Computed values

Y$_2$AgO$_2$ (I4/mmm) / r2SCAN / nearest neighbours (Y–O) 2.23 Å / nearest neighbours (Ag–Y) 3.35 Å
IrB (iridium monoboride) (P4/nmm) / r2SCAN / nearest neighbours (B–B) 2.02 Å / nearest neighbours (Ir–B) 2.13 Å
Zr6RhN (P-1) / r2SCAN / nearest neighbours (Zr–N) 2.20 Å / nearest neighbours (Zr–Rh) 2.61 Å
Rb2MgThTe4 (P2/m) / r2SCAN+rVV10 / nearest neighbours (Mg–Te) 3.05 Å / nearest neighbours (Th–Te) 3.12 Å / nearest neighbours (Rb–Te) 3.57 Å